isolated Hf adatom at the A-type step (square microfacet) of Au(111) / r2SCAN+rVV10 (remark: this method missed its lab check on barriers; the adatom is metastable, as it's lower once it enters or rearranges the surface; it may sink or react before it hops) / energy barrier for hops parallel to the step, at its lower edge 0.527 eV / step-descent barrier by hopping, from the upper step edge 0.899 eV / step-down diffusion barrier via atomic exchange, relative to the upper-edge site 0.182 eV
isolated W adatom at the A-type step (square microfacet) of Zr(0001) / RPBE (remark: the same calculation in r2SCAN+rVV10 missed its lab check on barriers; the adatom is metastable, as it's lower once it enters or rearranges the surface; it may sink or react before it hops; the slab's magnetism may be an artefact) / energy barrier for hops parallel to the step, at its lower edge 0.884 eV
a single Hf adatom at a B step (with a triangular microfacet) of Ti(0001) / r2SCAN+rVV10 (remark: this method missed its lab check on barriers; the adatom is metastable, as it's lower once it enters or rearranges the surface) / energy barrier for hops parallel to the step, at its lower edge 0.445 eV / step-descent barrier by hopping, from the upper step edge 1.460 eV / step-down diffusion barrier via atomic exchange, relative to the upper-edge site 0.440 eV
isolated Bi adatom at the A-type step (square microfacet) of Co(0001) / r2SCAN+rVV10 (remark: this method missed its lab check on barriers) / energy barrier for hops parallel to the step, at its lower edge 0.269 eV / step-descent barrier by hopping, from the upper step edge 0.721 eV / step-down diffusion barrier via atomic exchange, relative to the upper-edge site 0.354 eV
single Hf adatom at a close-packed step of Al(100) / RPBE (remark: the same calculation in r2SCAN+rVV10 missed its lab check on barriers; the adatom is metastable, as it's lower once it enters or rearranges the surface; it may sink or react before it hops) / energy barrier for hops parallel to the step, at its lower edge 0.230 eV / step-descent barrier by hopping, from the upper step edge 1.568 eV / step-down diffusion barrier via atomic exchange, relative to the upper-edge site 0.063 eV